Simulation summary

At the PW91 level, orthorhombic NiAl (space group Pmmn) shows an average DOS within approximately ±0.2 eV of the Fermi level of 0.592 states/eV per atom and an average Fermi velocity of 4.465 10⁵ m/s.
At the LDA level, a thin film exposing the (100) face of TiSi (slab thickness of about 7 Å) shows an average DOS within approximately ±0.2 eV of the Fermi level of 0.740 states/eV per atom.
At the RPBE level, a (111) slab of bcc Fe (thickness t = 4.8 Å) shows an average DOS within approximately ±0.2 eV of the Fermi level of 1.367 states/eV per atom, a spin polarisation near the Fermi level of -11.19 % and a maximum site-projected spin moment of 2.760 μ_B.
According to PBE, a (11-20) slab of rhombohedral ZnSiP2 (space group R3m) (thickness t = 5.7 Å) has an average DOS within approximately ±0.2 eV of the Fermi level of 0.397 states/eV per atom.
At the WC level, a (11-20) slab of theta-TaN (thickness t = 8.9 Å) shows an average DOS within approximately ±0.2 eV of the Fermi level of 0.520 states/eV per atom.
According to PBEsol, the (110) surface of PdNiSi2 (space group Pmm2) (6.8 Å film) has an average DOS within approximately ±0.2 eV of the Fermi level of 0.327 states/eV per atom.
At the PBEsol level, In2Te3 (space group R-3m) shows an average DOS within approximately ±0.2 eV of the Fermi level of 0.278 states/eV per atom.
At the LDA level, a (110) slab of orthorhombic AlSb (space group Cmcm) (thickness t = 12.5 Å) shows an average DOS within approximately ±0.2 eV of the Fermi level of 0.447 states/eV per atom.
At the PBE+D3(BJ) level, a sheet of PbHfNP (space group R3m) (3 layers) shows an average DOS within approximately ±0.2 eV of the Fermi level of 0.397 states/eV per atom.
At the LDA level, a thin film exposing the (100) face of WP (around 11 angstroms thick, outermost phosphorus swapped out for antimony) shows an average DOS within approximately ±0.2 eV of the Fermi level of 0.442 states/eV per atom.
According to PBEsol, a (110) slab of tetragonal NiRu (space group P4/mmm) (thickness t = 9.0 Å) has an average DOS within approximately ±0.2 eV of the Fermi level of 1.532 states/eV per atom.
According to LDA, a (001) slab of orthorhombic TiSe (space group Pnma) (thickness t = 6.2 Å) has an average DOS within approximately ±0.2 eV of the Fermi level of 0.996 states/eV per atom.
At the PBEsol level, the (100) surface of CoNi6 (space group C2/m) (14.9 Å film) shows an average DOS within approximately ±0.2 eV of the Fermi level of 1.410 states/eV per atom, a spin polarisation near the Fermi level of -76.35 % and a maximum site-projected spin moment of 1.723 μ_B.
According to r2SCAN+rVV10, a free-standing 2D crystal of monoclinic HfSnSe4 (space group P2/m) (3L) has an average DOS within approximately ±0.2 eV of the Fermi level of 0.191 states/eV per atom.
At the PBE level, a (001) slab of orthorhombic W2GeSi3 (space group Imma) (thickness t = 4.0 Å) shows an average DOS within approximately ±0.2 eV of the Fermi level of 1.010 states/eV per atom.
At the r²SCAN level, a (100) slab of orthorhombic SiC (space group Ama2) (thickness t = 4.3 Å) shows an average DOS within approximately ±0.2 eV of the Fermi level of 0.194 states/eV per atom.
According to PBEsol, orthorhombic PtPdGeSi (space group Pmn2_1) has an average DOS within approximately ±0.2 eV of the Fermi level of 0.251 states/eV per atom.
At the PBE level, a (111) slab of cubic Cs2IrCl6 (space group Fm-3m) (thickness t = 5.8 Å) shows an average DOS within approximately ±0.2 eV of the Fermi level of 0.789 states/eV per atom, a spin polarisation near the Fermi level of -88.69 % and a maximum site-projected spin moment of 0.561 μ_B.
At the r²SCAN level, a (10-10) slab of hexagonal ZrN (space group P6_3/mmc) (thickness t = 5.5 Å) shows an average DOS within approximately ±0.2 eV of the Fermi level of 0.351 states/eV per atom.
According to vdW-DF-cx, the (001) surface of Co (space group Fm-3m) (14.0 Å film) has an average DOS within approximately ±0.2 eV of the Fermi level of 1.174 states/eV per atom, a spin polarisation near the Fermi level of -72.31 % and a maximum site-projected spin moment of 1.798 μ_B.
At the PBEsol level, a thin film exposing the (111) face of RuGe2 (around 14 angstroms thick, outermost germanium swapped out for iridium) shows an average DOS within approximately ±0.2 eV of the Fermi level of 0.882 states/eV per atom.
At the PBEsol level, a (001) slab of epsilon-Ti2N (thickness t = 7.5 Å) shows an average DOS within approximately ±0.2 eV of the Fermi level of 0.931 states/eV per atom.
At the PBE level, orthorhombic RuNi2Si6 (space group Immm) shows an average DOS within approximately ±0.2 eV of the Fermi level of 0.243 states/eV per atom, a G_Hill of 53.50 GPa and a VRH-averaged elastic modulus E of 143.8 GPa.
At the LDA level, a (11-20) slab of rhombohedral Al2NP (space group R-3m) (thickness t = 7.8 Å) shows an average DOS within approximately ±0.2 eV of the Fermi level of 0.268 states/eV per atom.
At the LDA level, Zr2CN (space group P4/nmm) shows an average DOS within approximately ±0.2 eV of the Fermi level of 0.221 states/eV per atom.
At the r²SCAN level, the (110) surface of SrCu2Sb2 (space group P4/nmm) (4.5 Å film) shows an average DOS within approximately ±0.2 eV of the Fermi level of 0.374 states/eV per atom.
At the PBEsol level, BaFe2PAs (space group I4mm) shows an average DOS within approximately ±0.2 eV of the Fermi level of 0.582 states/eV per atom.
According to PBEsol, orthorhombic Ag2CuSn (space group Pmmn) has an average DOS within approximately ±0.2 eV of the Fermi level of 0.299 states/eV per atom.
According to r²SCAN, a (10-10) slab of hexagonal SnGe (space group P6_3/mmc) (thickness t = 17.8 Å) (remark: doubtful) has an average DOS within approximately ±0.2 eV of the Fermi level of 0.427 states/eV per atom.
According to PBEsol, trigonal GeSi3C3Sn (space group P3m1) has an average DOS within approximately ±0.2 eV of the Fermi level of 0.153 states/eV per atom.
At the PBEsol level, orthorhombic VWSi4 (space group Cmmm) shows an average DOS within approximately ±0.2 eV of the Fermi level of 0.328 states/eV per atom.
At the PBEsol level, a (001) slab of tetragonal MnFeAl2Sn2 (space group P-4m2) (thickness t = 17.9 Å) shows an average DOS within approximately ±0.2 eV of the Fermi level of 0.704 states/eV per atom, a spin polarisation near the Fermi level of -55.56 % and a maximum site-projected spin moment of 2.158 μ_B.